Compound; Space group; Theory; Atomic volume [Å^3/atom]
tetragonal MnGaSi; I4/mmm, No. 139; r²SCANh; 13
In7Ga24AlO48; Cm; B3LYP; 12